We ran PBEsol on r2SCAN+rVV10 geometries on a (001)-oriented rock-salt MgO/ZnO superlattice (2 cation planes alternating with 2, at zero stress, P4/nmm space group, pseudo-cubic axes ordered a ≤ b) (remark: not checked against measurements) and found that its ⟨Z*aa⟩ of O is -2.18 e, its mean Born charge of oxygen in the b direction is -2.18 e and its mean Z*cc(O) is -2.16 e.